Computed values

Within r2SCAN+rVV10, Zr3N4 (100) with a NaF (100) overlayer is found to have a work of separation of 0.979 J/m2, a minimum interfacial distance of 2.15 angstrom and an interface dipole of -1.81 eV.